Calculated properties

HSE predicts that Pca2_1 Hf0.5Zr0.5O2:Al with 6.25% Al on the cation sublattice and 1.56% compensating plus 3.12% uncompensated V_O on the O sublattice (σ = 0, Hf15Zr15Al2O61 SQS (one configuration), monodomain, direction 1 = longest axis, direction 3 = +P defined from the fluorite structure) (remark: not checked against measurements) has an elastic constant C11 of 320 GPa, an elastic constant C22 of 382 GPa, an elastic constant C33 of 373 GPa, an elastic constant C23 of 123 GPa, an elastic constant C13 of 88 GPa and an elastic constant C12 of 121 GPa. DFT-LDA gives wurtzite AlN with Ca on 16.7% of the cation sites and Hf on 16.7% of the cation sites ((0001) film at +1% biaxial strain, one quasi-random Al32Ca8Hf8N48 cell, single domain) (remark: not checked against measurements) an elastic constant C11 of 265 GPa, an elastic constant C12 of 133 GPa, an elastic constant C13 of 120 GPa, an elastic constant C33 of 192 GPa and an elastic constant C44 of 87 GPa.